DFT results

With DFT-r2SCAN, we obtain for a Zn atom (bonded to 4 O; 3.38 Å from the defect) at interstitial H (charge -1; as H on metal; nearest metals Zn at 1.7 Å, Ga at 1.8 Å, Ga at 2.7 Å, Zn at 2.8 Å and Zn at 3.0 Å) in a-Ga-Zn-O (cation ratio Ga:Zn = 1:2) (remark: such values missed their lab check; a learned potential made the glass; usually not the lowest form at this charge; includes a lasting rearrangement of the glass) a ⁶⁷Zn C_Q of 14.9 MHz and a η<sub>Q</sub> of 0.80.